Simulation summary

We ran r2SCAN on an O atom (bonded to 1 Ga and 3 Zn; 3.30 Å from the defect) at an O vacancy (charge 0; the missing O was bonded to 2 Ga and 1 Zn; nearest metals Ga at 1.4 Å, Zn at 1.4 Å, Ga at 2.1 Å, Zn at 3.5 Å and Zn at 3.6 Å) in amorphous InGaZnO4 (cooled at 3 K/ps) (remark: not checked against measurements; a learned potential made the glass; with the core hole its sign may differ) and found that its initial-state O 1s binding-energy shift (relative to its element's mean in the defect-free film) is 0.09 eV and its initial-state O 1s binding-energy shift (relative to the same atom without the defect) is -0.25 eV.